Formula & System & Functional & Remark & Reaction energy before product desorption, relative to the separated reactants [eV] \\
\hline
bare Ru(0001) & reaction Hf(MeCp)2Me(OMe) → C14H19HfO* + H* (by C-H scission; Hf(MeCp)2Me(OMe) = methoxo(methyl)bis(methylcyclopentadienyl)hafnium) at a full inhibitor layer of butylphosphonic acid (bound by BuPO3H2 → PC4H10O3* + ½ H2; 5.7 per nm²), less one molecule per cell,, 1.57 nm² cell & optB88-vdW//r²SCAN+rVV10 & not checked against measurements; a product has no bond to the surface, and might desorb; the reference layer relaxed to a lower form & 0.31 \\